DFT results

A neutral Cu interstitial in Ga2Al4P3Sb3 in Pm (48-atom cell, from the pure elements) was studied in PBEsol (remark: doubtful), where its defect formation energy equals 1.25 eV.
A (11-20) film of CoNiCu3 (about 7 Å thick) was studied in HSE06, where its density of states within about 0.2 eV of the Fermi level equals 0.312 states/eV per atom, its spin polarisation near the Fermi level equals -2.52 % and its largest spin moment on one atom equals 2.088 μB.
Within vdW-DF3-opt2, a neutral missing scandium atom (8-fold site) in Sc₄NiCu₃ in P4/mmm (32 atoms/cell) is found to have a density of states within about 0.4 eV of the Fermi level of 0.789 states/eV per atom.
Within PBEsol, RuIr₃Co in C2/m is found to have a longitudinal speed of sound in a polycrystal of 5.496 km/s, a transverse speed of sound in a polycrystal of 2.986 km/s and an elastic Debye temperature of 419.0 K.